Simulation summary

Calculations on Si5GeP8 (space group Pm) (under biaxial strain of +1.5% in the (010) plane) with DFT (PBE) yield an atomic volume of 21 Å³ per atom.
Calculations on Ba2ZnBiSb (space group Ima2) with DFT (PBE) yield a distance from bismuth to the furthest atom in its first coordination sphere of 2.887 Å.
With DFT (r2SCAN), we obtain for cupric oxide (space group P4_2/mmc) (under biaxial strain of -4.5% in the (001) plane) an electronic density of states near the Fermi level (within about 0.2 eV) of 0.586 states/eV per atom and an average Fermi velocity of 2.815 10⁵ m/s.
With DFT-LDA, we obtain for In4Se3S (space group Pm-3m) an electronic density of states near the Fermi level (within about 0.2 eV) of 0.509 states/eV per atom.